According to r2SCAN+rVV10, a C atom (bonded to 3 H and N; one of 6 alike) of intact adsorbed SiH(NMe2)3 on InGaZnO4 (amorphous, bare surface) (adsorbate coverage of 0.86 per nm²) (remark: one small patch, and a learned potential made the glass; at best metastable, as a reacted form is lower; a bond of the surface opens) has a bond length C-H of 1.09 Å, a bond length C-N of 1.47 Å and a height above the adsorbate-free surface's top heavy atom of 0.3 Å.
According to DD-PBE0 on HSE06 geometries, carbon replacing oxygen paired with copper in an interstitial position in alpha-quartz SiO2 (charge 0, spin 1/2, about C1 symmetry, nucleus: Cu with 1 C at 1.82 Å and 1 O at 1.94 Å, part of the defect, 1.82 Å from the atom with the most spin) (remark: not checked against measurements) has a quadrupole coupling eQVzz/h of ⁶³Cu of 71.6 MHz.
According to r2SCAN meta-GGA, an O atom (bonded to 1 In, 1 Ga and 1 Zn at 1.82 to 2.09 Å) in a-In–Ga–Zn–O with cation ratio In:Ga:Zn = 1:3:6 (defect-free quenched configuration #4) (remark: such values missed their lab check; a learned potential made the glass) has a quadrupole coupling C_Q of ¹⁷O of 4.86 MHz and a field-gradient asymmetry η of 0.48.
According to ωB97M(2)//PBE0-D3(BJ), the gas-phase reaction Zr(NMe2)3(NEt2) → Zr(NHEt)(NMe2)3 + C2H4 (remark: not checked against measurements) has an activation enthalpy at 298 K (one step) of 272.1 kJ/mol.